Calculated properties

Task: estimate the r2SCAN with semicore states result for a Ga atom (bonded to 4 O at 1.81 to 1.87 Å) (the higher in coupling of 2 such) in gallium zinc oxide (amorphous, 2 Ga per 1 Zn) (defect-free, melt-quenched sample 7) (remark: such values missed their lab check; a learned potential made the glass).
Answer: quadrupole interaction constant C_Q of the ⁷¹Ga nucleus 13.2 MHz

Q: What does LAK on r2SCAN geometries give for a Ga atom (bonded to 5 O; 2.66 Å from the defect) at interstitial H (charge +1; as a hydroxyl; nearest metals Ga at 2.3 Å, Ga at 2.4 Å, Ga at 2.7 Å, Ga at 2.9 Å and Ga at 3.1 Å) in amorphous Ga-Zn oxide (Ga:Zn = 5:1) (remark: such values missed their lab check; a learned potential made the glass)?
A: The quadrupole interaction constant C_Q of the ⁷¹Ga nucleus is -22.8 MHz.

Q: What does r2SCAN with semicore states give for a Ga atom (bonded to 5 O at 1.88 to 1.98 Å) in In-Ga-Zn oxide (amorphous, 1:4:1 metal atomic ratio) (defect-free, melt-quenched sample 3) (remark: such values missed their lab check; a learned potential made the glass)?
A: The quadrupole interaction constant C_Q of the ⁷¹Ga nucleus is -12.0 MHz.

Q: What does LAK on r2SCAN geometries give for a Ga atom (bonded to 6 O at 1.86 to 2.15 Å) in indium gallium oxide (amorphous, 1 In per 5 Ga) (defect-free, melt-quenched sample 7) (remark: such values missed their lab check; a learned potential made the glass)?
A: The quadrupole interaction constant C_Q of the ⁷¹Ga nucleus is -25.9 MHz.

Q: What does r2SCAN with semicore states give for a Ga atom (bonded to 5 O at 1.91 to 1.95 Å) in In-Ga-Zn oxide (amorphous, 2:3:1 metal atomic ratio) (defect-free, melt-quenched sample 5) (remark: such values missed their lab check; a learned potential made the glass)?
A: The quadrupole interaction constant C_Q of the ⁷¹Ga nucleus is 12.7 MHz.

Task: estimate the LAK on r2SCAN geometries result for a Ga atom (neighbours O at 1.82, 1.86 and 1.90 Å; H at 1.58 Å; nearest metal Ga at 2.96 Å; 1.58 Å from the defect) at an O vacancy holding one H (charge +1; as H on metal; the missing O was bonded to 1 Ga and 2 Zn; nearest metals Ga at 1.7 Å, Zn at 2.0 Å, Zn at 2.1 Å, Ga at 3.0 Å and Zn at 3.4 Å) in gallium zinc oxide (amorphous, 1 Ga per 2 Zn) (remark: such values missed their lab check; a learned potential made the glass).
Answer: quadrupole interaction constant C_Q of the ⁷¹Ga nucleus -16.8 MHz and quadrupole asymmetry parameter η 0.88

Q: What does LAK on r2SCAN geometries give for a Ga atom (bonded to 5 O at 1.83 to 2.33 Å) in gallium zinc oxide (amorphous, 1 Ga per 1 Zn) (defect-free, melt-quenched sample 8) (remark: such values missed their lab check; a learned potential made the glass)?
A: The quadrupole interaction constant C_Q of the ⁷¹Ga nucleus is 20.9 MHz.

Q: What does HSE06 on r2SCAN geometries give for a Ga atom (bonded to 5 O; 3.27 Å from the defect) at interstitial H (charge +1; as a hydroxyl; nearest metals Ga at 2.5 Å, In at 2.9 Å, In at 2.9 Å, Ga at 3.0 Å and Ga at 3.2 Å) in amorphous In-Ga oxide (In:Ga = 1:2) (remark: such values missed their lab check; a learned potential made the glass; the structure isn't a minimum in HSE06)?
A: The quadrupole interaction constant C_Q of the ⁷¹Ga nucleus is 22.9 MHz.

Task: estimate the r2SCAN with semicore states result for a Ga atom (bonded to 4 O at 1.79 to 1.86 Å) in amorphous In-Ga oxide (In:Ga = 1:1) (defect-free, quenched sample 7) (remark: such values missed their lab check; a learned potential made the glass).
Answer: quadrupole interaction constant C_Q of the ⁷¹Ga nucleus 20.6 MHz

Q: What does HSE06 on r2SCAN geometries give for a Ga atom (bonded to 5 O; 3.88 Å from the defect) at an O vacancy (charge +2; the missing O was bonded to 3 Ga; nearest metals Ga at 1.8 Å, Ga at 2.1 Å, Ga at 2.4 Å, Ga at 2.8 Å and Ga at 3.3 Å) in amorphous Ga2O3 (remark: such values missed their lab check; a learned potential made the glass; the structure isn't a minimum in HSE06; includes a lasting rearrangement of the glass)?
A: The quadrupole interaction constant C_Q of the ⁷¹Ga nucleus is 14.1 MHz.

Task: estimate the LAK on r2SCAN geometries result for a Ga atom (bonded to 5 O; to 4 O without the defect; 2.80 Å from the defect) at an O vacancy holding two H (charge 0; as two H on metals; the missing O was bonded to 2 In and 2 Ga; nearest metals In at 1.9 Å, Ga at 2.1 Å, In at 2.1 Å, Ga at 2.9 Å and Ga at 3.4 Å) in indium gallium oxide (amorphous, 2 In per 1 Ga) (remark: such values missed their lab check; a learned potential made the glass; includes a lasting rearrangement of the glass).
Answer: quadrupole interaction constant C_Q of the ⁷¹Ga nucleus 29.8 MHz

Task: estimate the r2SCAN result for a Ga atom (with a share of the trapped electrons; neighbours O at 1.87, 1.89 and 1.90 Å; nearest metal Zn at 2.63 Å; 1.89 Å from the defect) at an O vacancy holding one H (charge -1; as H on metal; the missing O was bonded to 1 Ga and 3 Zn; nearest metals Zn at 1.6 Å, Zn at 1.8 Å, Ga at 1.9 Å, Zn at 2.0 Å and In at 3.4 Å) in amorphous InGaZnO4 (remark: such values missed their lab check; a learned potential made the glass; metals trap two of the electrons, and in HSE06 such forms are almost never as stable as charge +1).
Answer: quadrupole interaction constant C_Q of the ⁷¹Ga nucleus -11.6 MHz and quadrupole asymmetry parameter η 0.40